V₂Pd (space group Fmmm) was studied in GGA-PBEsol, where its minimum optical phonon frequency ω_min at the Γ point (imaginary modes negative) equals 72.43 1/cm, its electron-phonon coupling constant λ equals 0.679 and its electron mean free path at 300 K equals 2.995 nm.